DFT results

[r2SCAN + SOC] cubic Cl6K4Mn (#229): orbital moment μ_L of Mn with magnetisation parallel to [011] = 0.005 μ_B, Mn orbital moment for magnetization along the a axis = 0.005 μ_B
[r2SCAN + SOC] Bi2Se2S (R-3m) (remark: The undoped crystal's own electrons and holes change the coefficient by 10 μV/K or more up to 10¹⁸ per cm³ at 300 K, up to 10¹⁹ at 600 K and up to 10²⁰ at 900 K, and the second set's often at heavier doping and lower temperature too. Those values, of which some even have their sign reversed, hang on the gap, and on giving electrons and holes the same relaxation time. r2SCAN usually makes a gap too narrow. HSE06 gives these bands a gap of 0.13 eV): undoped Seebeck coefficient at 600 K = -40 μV/K, undoped Seebeck coefficient at 900 K = -22 μV/K
[r2SCAN + SOC] tetragonal Fe2MgPt9 (#123): orbital moment of Fe for c-axis magnetisation = 0.059 μ_B, Fe orbital moment for magnetization along the a axis = 0.048 μ_B
[r2SCAN with HSE06 band edges] trigonal O6SnSrTe (#149), Al_Sn center, in the growth regime where the defect forms most readily (remark: further charges may be stable): formation energy in the 0 charge state with the Fermi level at the valence band maximum = 1.38 eV
[r2SCAN meta-GGA] hexagonal Laves phase GdRu2: universal elastic anisotropy (A_U) = 0.04
[r2SCAN meta-GGA] monoclinic IrSnY2 (#11), 193Ir Mössbauer spectrum: quadrupole splitting (QS) at the Ir site = -6.28 mm/s, iridium electric field gradient (V_zz) = -38.0 ×10²¹ V/m², asymmetry parameter of the electric field gradient at Ir = 0.67
[DD-RSH-CAM] monoclinic ordered CuInTe1.5S0.5 (#5), Cr_Cu center: (+/0) defect level above the top of the valence band = 0.75 eV, (+/0) defect level below the bottom of the conduction band = 0.50 eV
[r2SCAN + SOC] V6CrCo (Cmmm): orbital moment of Co for c-axis magnetisation = 0.025 μ_B, Co orbital moment for magnetization along the a axis = 0.023 μ_B